Calculated properties

r2SCAN meta-GGA gives H_i defect in amorphous In-Sc oxide, cation ratio In:Sc = 5:1 (H attached to In (1.84 Å) and a second In (2.40 Å), 2.58 Å from the closest O, charge state q = -1) (remark: a learned potential made the glass; this method's wavenumbers just missed their lab check) a wavenumber of the stiffest harmonic H mode of 1477 cm⁻¹ and a QB(H) of -0.48 e.

r2SCAN meta-GGA predicts that H_i defect in amorphous In-Ga oxide, cation ratio In:Ga = 1:2 (q = -1, H–Ga = 1.72 Å, H–In = 2.11 Å, nearest O at 2.43 Å from H) (remark: a learned potential made the glass; this method's wavenumbers just missed their lab check) has a wavenumber of the stiffest harmonic H mode of 1386 cm⁻¹ and a QB(H) of -0.50 e.

r2SCAN meta-GGA predicts that an H at an O vacancy site in amorphous In Ge oxide with In and Ge in the atomic ratio 5:1 (-1 charge state, H–In bond length 1.76 Å, shortest H···O distance 2.53 Å) (remark: a learned potential made the glass; this method's wavenumbers just missed their lab check) has a wavenumber of the stiffest harmonic H mode of 1667 cm⁻¹ and a QB(H) of -0.44 e.

r2SCAN meta-GGA gives H_i defect in amorphous In-Hf oxide, cation ratio In:Hf = 5:1 (H attached to In (1.74 Å) and a second In (2.05 Å), 2.43 Å from the closest O, charge state q = -1) (remark: a learned potential made the glass; this method's wavenumbers just missed their lab check) a wavenumber of the stiffest harmonic H mode of 1830 cm⁻¹ and a QB(H) of -0.40 e.

r2SCAN meta-GGA gives H_i defect in amorphous Ga-Sn oxide, cation ratio Ga:Sn = 1:1 (-1 charge state, H–Sn bond length 1.68 Å, shortest H···O distance 1.97 Å) (remark: a learned potential made the glass; this method's wavenumbers just missed their lab check) a wavenumber of the stiffest harmonic H mode of 2006 cm⁻¹ and a QB(H) of -0.24 e.

r2SCAN meta-GGA predicts that an O vacancy holding one H in amorphous In-Sn-Zn oxide (In:Sn:Zn = 4:1:1) (charge +1, with H bonded to Zn at 1.77 Å, In at 1.84 Å, and 2.85 Å from the nearest O) (remark: a learned potential made the glass; this method's wavenumbers just missed their lab check) has a wavenumber of the stiffest harmonic H mode of 1490 cm⁻¹ and a QB(H) of -0.40 e.

r2SCAN meta-GGA gives interstitial H in amorphous In-Ti oxide (In:Ti = 5:1) (charge -1, with H bonded to In at 1.77 Å, In at 1.81 Å, and 2.42 Å from the nearest O) (remark: a learned potential made the glass; this method's wavenumbers just missed their lab check) a wavenumber of the stiffest harmonic H mode of 1902 cm⁻¹ and a QB(H) of -0.41 e.

r2SCAN meta-GGA gives an H at an O vacancy site in amorphous In W oxide with In and W in the atomic ratio 5:1 (H attached to In (1.93 Å) and a second In (2.02 Å), 2.53 Å from the closest O, charge state q = -1) (remark: a learned potential made the glass; this method's wavenumbers just missed their lab check) a wavenumber of the stiffest harmonic H mode of 1152 cm⁻¹ and a QB(H) of -0.46 e.

r2SCAN meta-GGA predicts that an H at an O vacancy site in amorphous Sn Zn oxide with Sn and Zn in the atomic ratio 1:1 (+1 charge state, H–Sn bond length 1.72 Å, shortest H···O distance 2.46 Å) (remark: a learned potential made the glass; this method's wavenumbers just missed their lab check) has a wavenumber of the stiffest harmonic H mode of 1833 cm⁻¹ and a QB(H) of -0.32 e.

r2SCAN meta-GGA gives interstitial H in amorphous Sn-Zn oxide (Sn:Zn = 1:2) (charge -1, with H bonded to Zn at 1.75 Å, Sn at 1.97 Å, and 2.69 Å from the nearest O) (remark: a learned potential made the glass; this method's wavenumbers just missed their lab check) a wavenumber of the stiffest harmonic H mode of 1232 cm⁻¹ and a QB(H) of -0.44 e.

r2SCAN meta-GGA gives an H at an O vacancy site in amorphous In Si oxide with In and Si in the atomic ratio 14:1 (H attached to In (1.85 Å) and a second In (1.95 Å), 2.48 Å from the closest O, charge state q = -1) (remark: a learned potential made the glass; this method's wavenumbers just missed their lab check) a wavenumber of the stiffest harmonic H mode of 1526 cm⁻¹ and a QB(H) of -0.47 e.

r2SCAN meta-GGA gives an O vacancy holding one H in amorphous In-Mg oxide (In:Mg = 5:1) (charge +1, with H bonded to In at 1.87 Å, In at 1.93 Å, and 2.72 Å from the nearest O) (remark: a learned potential made the glass; this method's wavenumbers just missed their lab check) a wavenumber of the stiffest harmonic H mode of 1581 cm⁻¹ and a QB(H) of -0.47 e.